According to LAK on r²SCAN geometries, an O atom (neighbours Zn at 1.87 Å (which has 2 O), Zn at 1.92 Å (4 O), In at 2.11 Å (6 O); 3.26 Å from the defect) at an O vacancy holding one H (charge 0; as H on metal; the missing O was bonded to 1 In and 2 Zn; nearest metals Zn at 1.8 Å, Zn at 1.9 Å, In at 2.7 Å, Zn at 3.2 Å and Zn at 3.7 Å) in amorphous ternary oxide containing indium and zinc in a mole ratio of 1 to 1 (remark: not checked against measurements; a learned potential made the glass; this form is never the stable one in HSE06) has an isotropic component of the ¹⁷O hyperfine tensor of -21.5 MHz, a smallest-magnitude principal value of the ¹⁷O hyperfine tensor of -13.5 MHz, an intermediate-magnitude principal component of the oxygen-17 hyperfine interaction of -13.5 MHz and a ¹⁷O hyperfine principal value (largest in magnitude) of -37.5 MHz.

At the DFT-r2SCAN level, an O atom (neighbours Zn at 1.90 Å (which has 4 O), Zn at 1.96 Å (3 O), Zn at 2.01 Å (4 O); 1.62 Å from the defect) at an O vacancy holding one H (charge 0; as H on metal; the missing O was bonded to 2 Ga and 1 Zn; nearest metals Ga at 1.9 Å, Ga at 2.1 Å, Zn at 2.5 Å, Zn at 2.8 Å and Zn at 2.8 Å) in amorphous ternary oxide containing gallium and zinc in a mole ratio of 1 to 5 (remark: not checked against measurements; a learned potential made the glass; it may ionize in a larger cell; this form is never the stable one in HSE06) shows an isotropic component of the ¹⁷O hyperfine tensor of -41.9 MHz, a smallest-magnitude principal value of the ¹⁷O hyperfine tensor of -26.4 MHz, an intermediate-magnitude principal component of the oxygen-17 hyperfine interaction of -26.8 MHz and a ¹⁷O hyperfine principal value (largest in magnitude) of -72.4 MHz.

At the LAK on r²SCAN geometries level, an O atom (neighbours Ga at 1.92 Å (which has 4 O), In at 2.14 Å (4 O), In at 2.17 Å (6 O); 1.97 Å from the defect) at an O vacancy with one H 3.7 Å away (charge 0; as H on metal; the missing O was bonded to 1 In and 2 Ga; the metals nearest to the vacant site are In at 1.7 Å, Ga at 1.8 Å, In at 2.7 Å, Ga at 2.8 Å and Ga at 3.2 Å) in a-In–Ga–Zn–O with cation ratio In:Ga:Zn = 1:2:1 (remark: not checked against measurements; a learned potential made the glass; it may ionize in a larger cell; this form is never the stable one in HSE06) shows an isotropic component of the ¹⁷O hyperfine tensor of -71.0 MHz, a smallest-magnitude principal value of the ¹⁷O hyperfine tensor of -56.0 MHz, an intermediate-magnitude principal component of the oxygen-17 hyperfine interaction of -56.0 MHz and a ¹⁷O hyperfine principal value (largest in magnitude) of -100 MHz.

At the DFT-r2SCAN level, an O atom (neighbours Ga at 1.84 Å (which has 4 O), Ga at 1.90 Å (4 O), Zn at 2.00 Å (4 O); 2.46 Å from the defect) at an O vacancy with one H 2.4 Å away (charge 0; as H on metal; the missing O was bonded to 1 Ga and 2 Zn; the metals nearest to the vacant site are Zn at 1.6 Å, Ga at 1.8 Å, Ga at 2.7 Å, Zn at 2.9 Å and Zn at 3.4 Å) in a-In–Ga–Zn–O with cation ratio In:Ga:Zn = 1:3:6 (remark: not checked against measurements; a learned potential made the glass; this form is never the stable one in HSE06) shows an isotropic component of the ¹⁷O hyperfine tensor of -33.5 MHz, a smallest-magnitude principal value of the ¹⁷O hyperfine tensor of -25.8 MHz, an intermediate-magnitude principal component of the oxygen-17 hyperfine interaction of -26.0 MHz and a ¹⁷O hyperfine principal value (largest in magnitude) of -48.9 MHz.

At the HSE06 on r²SCAN geometries level, an O atom (neighbours In at 2.06 Å (which has 6 O), In at 2.09 Å (4 O), In at 2.12 Å (6 O); 3.33 Å from the defect) at an O vacancy with one H 4.0 Å away (charge 0; as H on metal; the missing O was bonded to 2 In and 2 Ga; the metals nearest to the vacant site are In at 1.7 Å, Zn at 1.8 Å, Ga at 2.2 Å, Ga at 3.2 Å and Ga at 3.6 Å) in a-In–Ga–Zn–O with cation ratio In:Ga:Zn = 2:3:1 (remark: not checked against measurements; a learned potential made the glass; it may ionize in a larger cell; this form is never the stable one in HSE06) shows an isotropic component of the ¹⁷O hyperfine tensor of -58.5 MHz, a smallest-magnitude principal value of the ¹⁷O hyperfine tensor of -47.8 MHz, an intermediate-magnitude principal component of the oxygen-17 hyperfine interaction of -47.9 MHz and a ¹⁷O hyperfine principal value (largest in magnitude) of -79.6 MHz.

At the DFT-r2SCAN level, an O atom (neighbours Zn at 1.92 Å (which has 4 O), Zn at 1.97 Å (3 O), Zn at 1.99 Å (4 O), Zn at 2.01 Å (4 O); 3.24 Å from the defect) at an O vacancy holding one H (charge 0; as H on metal; the missing O was bonded to 1 Ga and 3 Zn; nearest metals Ga at 1.7 Å, Zn at 2.0 Å, Zn at 2.8 Å, Zn at 3.1 Å and Ga at 3.5 Å) in amorphous ternary oxide containing gallium and zinc in a mole ratio of 1 to 2 (remark: not checked against measurements; a learned potential made the glass; the structure isn't a minimum in HSE06; it may ionize in a larger cell; this form is never the stable one in HSE06) shows an isotropic component of the ¹⁷O hyperfine tensor of -68.5 MHz, a smallest-magnitude principal value of the ¹⁷O hyperfine tensor of -63.5 MHz, an intermediate-magnitude principal component of the oxygen-17 hyperfine interaction of -64.0 MHz and a ¹⁷O hyperfine principal value (largest in magnitude) of -78.1 MHz.

According to DFT-r2SCAN, an O atom (neighbours Ga at 1.97 Å (which has 6 O), In at 2.10 Å (5 O), In at 2.11 Å (4 O); 3.18 Å from the defect) at an O vacancy with one H 3.1 Å away (charge 0; as H on metal; the missing O was bonded to 1 In, 1 Ga and 2 Zn; the metals nearest to the vacant site are Zn at 1.9 Å, In at 2.2 Å, In at 2.4 Å, Ga at 2.7 Å and Ga at 3.4 Å) in a-In–Ga–Zn–O with cation ratio In:Ga:Zn = 4:2:3 (remark: not checked against measurements; a learned potential made the glass; it may ionize in a larger cell; this form is never the stable one in HSE06) has an isotropic component of the ¹⁷O hyperfine tensor of -66.7 MHz, a smallest-magnitude principal value of the ¹⁷O hyperfine tensor of -57.2 MHz, an intermediate-magnitude principal component of the oxygen-17 hyperfine interaction of -57.5 MHz and a ¹⁷O hyperfine principal value (largest in magnitude) of -85.3 MHz.

At the HSE06 on r²SCAN geometries level, an O atom (neighbours Ga at 1.82 Å (which has 4 O), Ga at 1.88 Å (4 O), In at 2.22 Å (4 O); 4.44 Å from the defect) at interstitial H (charge 0; as a hydroxyl; nearest metals Ga at 2.4 Å, Zn at 2.6 Å, In at 2.7 Å, Ga at 3.2 Å and Zn at 3.2 Å) in low-density amorphous InGaZnO4 (4.75 g/cm³) (remark: not checked against measurements; a learned potential made the glass; it may ionize in a larger cell) shows an isotropic component of the ¹⁷O hyperfine tensor of -77.7 MHz, a smallest-magnitude principal value of the ¹⁷O hyperfine tensor of -71.4 MHz, an intermediate-magnitude principal component of the oxygen-17 hyperfine interaction of -71.5 MHz and a ¹⁷O hyperfine principal value (largest in magnitude) of -90.2 MHz.

At the HSE06 on r²SCAN geometries level, an O atom (neighbours Ga at 1.83 Å (which has 3 O), Zn at 1.90 Å (3 O), Zn at 1.92 Å (4 O); 2.26 Å from the defect) at an O vacancy holding one H (charge 0; as H on metal; the missing O was bonded to 2 Ga and 1 Zn; nearest metals Ga at 1.7 Å, Ga at 1.9 Å, Zn at 2.0 Å, Zn at 3.1 Å and Ga at 3.3 Å) in amorphous Ga-Zn oxide (Ga:Zn = 2:1) (remark: not checked against measurements; a learned potential made the glass; it may ionize in a larger cell; this form is never the stable one in HSE06) shows an isotropic component of the ¹⁷O hyperfine tensor of -29.7 MHz, a smallest-magnitude principal value of the ¹⁷O hyperfine tensor of -20.6 MHz, an intermediate-magnitude principal component of the oxygen-17 hyperfine interaction of -21.1 MHz and a ¹⁷O hyperfine principal value (largest in magnitude) of -47.3 MHz.

At the HSE06 on r²SCAN geometries level, an O atom (neighbours Zn at 2.06 Å (which has 4 O), In at 2.20 Å (5 O), In at 2.24 Å (5 O), In at 2.53 Å (6 O), In at 2.54 Å (6 O); 2.89 Å from the defect) at an O vacancy with one H 2.1 Å away (charge 0; as H on metal; the missing O was bonded to 2 In, 1 Ga and 1 Zn; the metals nearest to the vacant site are In at 1.7 Å, In at 1.8 Å, Ga at 2.5 Å, Zn at 2.6 Å and Zn at 3.2 Å) in a-In–Ga–Zn–O with cation ratio In:Ga:Zn = 2:1:3 (remark: not checked against measurements; a learned potential made the glass; this form is never the stable one in HSE06) shows an isotropic component of the ¹⁷O hyperfine tensor of -30.6 MHz, a smallest-magnitude principal value of the ¹⁷O hyperfine tensor of -20.2 MHz, an intermediate-magnitude principal component of the oxygen-17 hyperfine interaction of -20.3 MHz and a ¹⁷O hyperfine principal value (largest in magnitude) of -51.3 MHz.

At the DFT-r2SCAN level, an O atom (neighbours Ga at 1.92 Å (which has 4 O), Zn at 2.13 Å (4 O), Zn at 2.13 Å (4 O), In at 2.28 Å (4 O); 4.52 Å from the defect) at an O vacancy (charge +1; the missing O was bonded to 2 In, 1 Ga and 1 Zn; nearest metals Ga at 2.2 Å, Zn at 2.2 Å, In at 2.4 Å, In at 2.7 Å and In at 3.2 Å) in a-In–Ga–Zn–O with cation ratio In:Ga:Zn = 2:1:1 (remark: not checked against measurements; a learned potential made the glass; this form is never the stable one in HSE06) shows an isotropic component of the ¹⁷O hyperfine tensor of -60.7 MHz, a smallest-magnitude principal value of the ¹⁷O hyperfine tensor of -52.3 MHz, an intermediate-magnitude principal component of the oxygen-17 hyperfine interaction of -52.5 MHz and a ¹⁷O hyperfine principal value (largest in magnitude) of -77.2 MHz.

At the HSE06 on r²SCAN geometries level, an O atom (neighbours Zn at 1.93 Å (which has 3 O), Zn at 2.01 Å (5 O), In at 2.03 Å (4 O); 2.36 Å from the defect) at an O vacancy with one H 3.3 Å away (charge 0; as H on metal; the missing O was bonded to 4 Zn; the metals nearest to the vacant site are In at 1.8 Å, Zn at 2.0 Å, Zn at 2.1 Å, In at 2.5 Å and Zn at 3.4 Å) in amorphous ternary oxide containing indium and zinc in a mole ratio of 1 to 5 (remark: not checked against measurements; a learned potential made the glass; it may ionize in a larger cell; this form is never the stable one in HSE06) shows an isotropic component of the ¹⁷O hyperfine tensor of -13.5 MHz, a smallest-magnitude principal value of the ¹⁷O hyperfine tensor of 1.6 MHz, an intermediate-magnitude principal component of the oxygen-17 hyperfine interaction of 1.8 MHz and a ¹⁷O hyperfine principal value (largest in magnitude) of -44.0 MHz.